Computed values

Cs₂SnClBr₅ (I4mm, tetragonal); OFR2 (remark: doubtful); hole effective mass (harmonic mean over directions): 1.157 m_0
C2N4O4S3 (C2/c), at 1.5 GPa; SCAN+rVV10; theoretical smallest valence-to-conduction band gap at the same k-point: 1.775 eV
AuAgIn₂ (P3m1, trigonal); DFT-r2SCAN; a: 3.326 angstrom; unit-cell parameter c: 9.033 angstrom; mass density: 10.26 g/cm^3; mean NN distance: 2.861 angstrom; d_min(In–first shell): 2.848 angstrom; longest In bond length in the first coordination shell: 3.326 angstrom
Cd2Zn2S3Se (P3m1); GLLB-SC; hole effective mass (harmonic mean over directions): 0.404 m_0
CaMnZnF₆ (P312, trigonal); DFT-r2SCAN; theoretical energy gap: 2.91 eV
ordered MoSe₁.₅Te₀.₅ (P1̄, triclinic), P1̄ ordered phase, 46% dissimilar pairs; HSE06+D3(BJ) (remark: doubtful: it includes the strain energy of another functional's geometry); enthalpy of formation: -0.49 eV atom⁻¹
Sr₂Cu₂MgO₂Se₂ (I4/mmm, tetragonal), at 8 gigapascals; DFT-HSE06; a: 3.987 angstrom; unit-cell parameter c: 17.53 angstrom; mass density: 6.157 g/cm^3; mean NN distance: 2.325 angstrom; d_min(Mg–first shell): 1.994 angstrom; longest Mg bond length in the first coordination shell: 1.994 angstrom
SrSiO3 (Pm-3m); TASK; electron effective mass m*: 0.36 m_0
Ta₄Pd (I4/m, tetragonal), at 7.5 gigapascals; DFT-r2SCAN; density of states N(E) averaged over approximately EF ± 0.2 eV: 0.824 states/eV per atom
CuGeAsSe (R3m, rhombohedral); MACE-MPA-0 (machine-learned potential); G_VRH: 21.20 GPa; E_VRH: 56.43 GPa; C11: 86.46 GPa; C12: 46.03 GPa; C13: 33.57 GPa; C33: 101.3 GPa
MoRu₃Ni₂ (Amm2, orthorhombic), +1% uniaxial strain parallel to [100]; DFT-r2SCAN; a: 4.285 angstrom; b-axis lattice constant: 2.671 angstrom; unit-cell parameter c: 13.64 angstrom; mass density: 10.99 g/cm^3; mean NN distance: 2.588 angstrom; d_min(Mo–first shell): 2.560 angstrom
Ru₃Al₂B₂ (Cmmm, orthorhombic); DFT-PBEsol; mean atomic volume: 11.0 Å³/atom